Calculated properties

With DFT (r2SCAN), we obtain for the C–Ta complex (C_{O}–Ta_{Hf}) in ordered Hf0.5Zr0.5O2 (Pc, no. 7) (polar ortho. phase, Hf and Zr (001) planes stacked alternately, O site of coordination number 3, net charge +3, C1 defect symmetry) an average C–O bond length over 2 bonds to the defect C of 1.498 angstrom and a net spin magnetic moment of 0 μB.
With DFT (r2SCAN), we obtain for the C–Si complex (C_{O}–Si_{Hf}) in polar orthorhombic HfO2 (Pca21, no. 29) (q = +4, 4-coordinate O site, point group C1) an average C–O bond length over 2 bonds to the defect C of 1.279 angstrom, an average Si–O bond length over 2 bonds to the defect Si of 1.665 angstrom and a net spin magnetic moment of 0 μB.